First-principles data

We ran DFT-r2SCAN on the neutral Va_{V} defect in VTaB3 in Cmcm, orthorhombic (cell size N_atoms = 50) and found that its density of states within about 0.4 eV of the Fermi level is 0.280 states/eV per atom.